With r²SCAN molecular dynamics, we obtain for the recoil ejection of N from the surface of bare cubic TaN(100) (kick 50° from the outward normal at a random open azimuth to the N atom, which has 5 N-Ta bonds to the surface and is outermost, 0.77 nm² cell at 0 K, one trajectory after a recoil of 11.22 eV) a maximum restoring force F_max on N of 3.70 eV/Å, an upward displacement of the N atom at maximum force of 1.64 Å, an outgoing angle θ_out measured from the normal as the N gets clear of the surface of 69 °, an E_kin,∥(N) on clearing the surface of 2.42 eV, a lattice kinetic energy as the departing N atom clears the slab of 0.50 eV and a maximum atomic displacement in the slab as the N atom clears the surface of 0.28 Å.